* missing O atom near the interface of amorphous SiO2 with amorphous InGaZnO4, a-InGaZnO4 side, 2.2 Å from interface 1, local coordination 1 Ga + 1 In + 1 Zn: DFT-r2SCAN (remark: one site in one model; one charge is only metastable; the glass itself may hold the carrier; a lower structure may be missing; the same calculation in HSE06 missed its lab check) (+2/+1) charge transition level above the VBM of amorphous InGaZnO4 2.14 eV, (+2/0) charge transition level above the VBM of amorphous InGaZnO4 1.57 eV